Calculated properties

* bare Ru(0001), reaction C7H5O* + H2 → benzaldehyde + H* at a full inhibitor layer of benzaldehyde (bound by benzaldehyde → C7H5O* + ½ H2; 2.5 per nm²), 1.57 nm² cell: rev-vdW-DF2//r2SCAN+rVV10 (remark: r2SCAN+rVV10 missed its lab check on layers' densities and losses) transition-state energy relative to the separated reactants 0.04 eV, largest on-path barrier, referenced to a local minimum along the path 0.18 eV, adsorbed-product state energy with respect to the isolated reactants -0.70 eV, reaction energy from the separated reactants to the separated products 2.18 eV, product desorption energy 2.88 eV